1. RbSc2Cl2F5 (I4/mmm, no. 139), temperature: 200: Boltzmann equation in PET-MAD, on a structure that the potential relaxed and DFT didn't phonon mean free path at 50% cumulative lattice thermal conductivity at 200 K (BTE, machine-learning potential) 7.4 nm